| formula | case | method | remark | effective U of the defect [eV] |
|---|---|---|---|---|
| interstitial O in amorphous InGaZnO4 (cooled at 270 K/ps) | at a site where it rests at charge 0 as a peroxide ion, with O bonded to Ga at 2.05 Å, and O bonded to Zn at 1.98 Å, In at 2.28 Å, In at 2.29 Å | HSE | a learned potential made the glass; not checked against measurements, and a related check on crystals missed; a single hole may be bound too weakly; one site in one model; includes a lasting rearrangement of the glass; a lower form of another sort isn't counted | -0.71 |
| self-trapped-hole peroxide state (q = +2) in a-In-Ga-Zn-O with In:Ga:Zn = 4:1:1 | within a few Å of an O site at EV, initially d(O–Zn) = 1.92, 1.92 Å and d(O–In) = 2.04 Å | DD-PBE0 | a learned potential made the glass; not checked against measurements, and a related check on crystals missed; a single hole may be bound too weakly; one site in one model; includes a lasting rearrangement of the glass | -0.83 |